Simulation summary

formula & symmetry & functional & result \\
\hline
ZnPtCa & No. 62 & r2SCAN & intensity reflection coefficient at 450 nm 53 %; intensity reflection coefficient at 550 nm 56 %; intensity reflection coefficient at 633 nm 53 %; intensity reflection coefficient at 650 nm 52 % \\
PrHBrCl & No. 160 & r2SCAN+rVV10 & electron effective mass in the ab plane 1.2 mₑ; conduction-band effective mass along c 4.5 mₑ \\
Ga4SnSb2Te & I-42m & r2SCAN+rVV10 & B/G 1.67; P-wave velocity VP 4.08 km s⁻¹; shear-wave speed cs 2.35 km s⁻¹; mean acoustic wave velocity 2.61 km s⁻¹; TD 253 K; minimum lattice thermal conductivity κ_min 0.52 W/m-K \\
WGe2 & No. 139 & r2SCAN & second-order elastic constant C11 359 GPa; second-order elastic constant C12 115 GPa; second-order elastic constant C13 91.6 GPa; second-order elastic constant C33 407 GPa; second-order elastic constant C44 164 GPa; second-order elastic constant C66 183 GPa \\